Calculations on the fourth intermediate in the aqueous cleavage of the Si-N bond of SiF3-NHSiH3 (a cluster model of silicon nitride) by H3PO4 (6 further explicit waters, etchant at 1 mol/L, associative path; at this point: adduct) with ωB97M-V/SMD//B3LYP-D4 yield a Si-N Wiberg bond order (bond to the leaving group) of 0.45, a q_IAO(central Si) of 1.92 e and a charge of the departing N atom in the intrinsic atomic orbital basis of -0.93 e. Calculations on the fourth transition state (TS4) of H₂F₃⁻ attack on the Si-N bond of the silicon nitride model cluster Si(NH₂)₂(OH)-N(SiH₃)₂ in water (3 further explicit waters, etchant at 1 mol/L, associative path; at this point: H transfer) with ωB97M-V/SMD//B3LYP-D4 yield a Si-N Wiberg bond order (bond to the leaving group) of 0.48, a q_IAO(central Si) of 1.83 e and a charge of the departing N atom in the intrinsic atomic orbital basis of -1.17 e. Calculations on the SiCN cluster model SiF₃-N(CH₃)SiH₃ at the first transition state of its H₃PO₄-facilitated Si–N hydrolysis in water (3 further explicit waters, etchant at 1 mol/L, associative path; at this point: Si-O forms) with ωB97M-V/SMD//B3LYP-D4 yield a Si-N Wiberg bond order (bond to the leaving group) of 0.82, a q_IAO(central Si) of 2.00 e, a charge of the departing N atom in the intrinsic atomic orbital basis of -1.04 e and a Si-O WBO (bond being formed) of 0.18. Calculations on the fifth intermediate in the aqueous cleavage of the Si-N bond of Si(NH2)3-NH2 (a cluster model of silicon nitride) by H3PO4 with H3O⁺ (3 further explicit waters, etchant at 1 mol/L, its parts already together, associative path; at this point: adduct) with ωB97M-V/SMD//B3LYP-D4 yield a Si-N Wiberg bond order (bond to the leaving group) of 0.49 and a charge of the departing N atom in the intrinsic atomic orbital basis of -0.76 e. Calculations on the third intermediate along the aqueous HF etching pathway of silicon nitride, modeled as Si-N bond cleavage in the SiF₃-NHSi(NH₂)₃ cluster (3 further explicit waters, etchant at 1 mol/L, associative path; at this point: adduct) with ωB97M-V/SMD//B3LYP-D4 yield a Si-N Wiberg bond order (bond to the leaving group) of 0.37, a q_IAO(central Si) of 1.97 e, a charge of the departing N atom in the intrinsic atomic orbital basis of -0.96 e and a Wiberg bond index of the newly formed Si–O bond of 0.55. Calculations on the first transition state in the aqueous cleavage of the Si-N bond of SiF3-NHSi(NH2)3 (a cluster model of silicon nitride) by HF (3 further explicit waters, etchant at 1 mol/L, associative path; at this point: Si-F forms) with ωB97M-V/SMD//B3LYP-D4 yield a Si-N Wiberg bond order (bond to the leaving group) of 0.83, a q_IAO(central Si) of 2.07 e, a charge of the departing N atom in the intrinsic atomic orbital basis of -1.23 e and a Si-F WBO (bond being formed) of 0.07. With ωB97M-V/SMD//B3LYP-D4, we obtain for the fourth intermediate in the aqueous cleavage of the Si-N bond of Si(OSiH3)(NH2)2-NHSiH3 (a cluster model of silicon oxynitride) by HF2⁻ with NH4⁺ (3 further explicit waters, etchant at 1 mol/L, its parts already together, associative path; at this point: adduct) a Si-N Wiberg bond order (bond to the leaving group) of 0.45, a q_IAO(central Si) of 1.82 e and a charge of the departing N atom in the intrinsic atomic orbital basis of -0.94 e. Calculations on intermediate, Si-N cleavage in Si(OH)₃-NHSi(NH₂)₃ by HF (aq), SiN_x cluster model (3 further explicit waters, etchant at 1 mol/L, associative path; at this point: adduct) with ωB97M-V/SMD//B3LYP-D4 yield a Si-N Wiberg bond order (bond to the leaving group) of 0.40, a q_IAO(central Si) of 1.90 e, a charge of the departing N atom in the intrinsic atomic orbital basis of -0.95 e and a Wiberg bond index of the newly formed Si–F bond of 0.51. With ωB97M-V/SMD//B3LYP-D4, we obtain for the first transition state in the aqueous cleavage of the Si-N bond of Si(CH2SiH3)(OH)2-NHSiH3 (a cluster model of SiCN) by F⁻ with NH4⁺ (3 further explicit waters, etchant at 1 mol/L, its parts already together, associative path; at this point: Si-F forms) a Si-N Wiberg bond order (bond to the leaving group) of 0.79, a q_IAO(central Si) of 1.77 e, a charge of the departing N atom in the intrinsic atomic orbital basis of -1.18 e and a Si-F WBO (bond being formed) of 0.12. Calculations on Si(OH)₃-NHSi(NH₂)₃(aq) (initial state, bond at the dash not yet attacked) with ωB97M-V/SMD//B3LYP-D4 yield a Si-N Wiberg bond order (bond to the leaving group) of 0.78, a q_IAO(central Si) of 1.90 e, a charge of the departing N atom in the intrinsic atomic orbital basis of -1.22 e, a HOMO eigenvalue of -9.417 eV and a LUMO eigenvalue (state may have diffuse character) of 0.609 eV. With ωB97M-V/SMD//B3LYP-D4, we obtain for the transition state of the second step of aqueous silicon–nitrogen bond cleavage by H₃PO₄ in the silicon nitride model compound SiF₃–NHSi(OH)₃ (3 further explicit waters, etchant at 1 mol/L, associative path; at this point: H transfer) a Si-N Wiberg bond order (bond to the leaving group) of 0.62, a q_IAO(central Si) of 2.00 e and a charge of the departing N atom in the intrinsic atomic orbital basis of -1.10 e.